According to DFT (r2SCAN), NbNi₂Si₃ (P4̄m2) has a frequency of the lowest Γ-point optical mode (negative values denote imaginary frequencies) of 145.8 cm-1.
According to r²SCAN+rVV10, CoPtSe4 (P2/m) (remark: without LO-TO splitting) has a highest Γ-point phonon frequency of 284 cm-1.
According to WC, MgAgPdZn (F-43m) has a volume per atom of 15.4 Å3/atom.
According to hybrid DFT (HSE06), ordered Mg₀.₇₅Zn₀.₂₅O (C2/m) (-0.75% biaxial strain in the (100) plane) has a theoretical minimum vertical band gap of 5.699 eV.
According to DFT (r2SCAN), Mg₂Se₃Te₂Zn₃ (R3m) has a mh* (harmonic average over directions) of 0.389 m₀.
According to r²SCAN+rVV10, Se₂SnZn (Pmmn) has a heat of formation of -0.51 eV per atom.
At the MS1 level, Hf2Rh (P-3m1) shows a volume per atom of 17.9 Å3/atom.
At the DFT (r2SCAN) level, AlAs₂In₃Sb₂ (Pmm2) shows a maximum distance from Sb to its first-shell neighbors of 2.798 Å.
According to MVS, F₆FeNb (Fm3̄m) (-0.5% biaxial strain in the (001) plane) has a theoretical energy band gap of 0.00 eV.
At the DFT (PBEsol) level, YPt5Te (P4/mmm) (remark: without LO-TO splitting) shows a highest Γ-point phonon frequency of 207 cm-1.
At the PET-OMat-S (machine-learned potential) level, CFe₂Ga (C2/m) (remark: not the ground state) shows a volume per atom of 10.7 Å3/atom.
At the DFT-LDA level, NTiV (P4/nmm) shows a density of electronic states g(E) within roughly 0.2 eV on either side of the Fermi level of 0.453 states/eV per atom.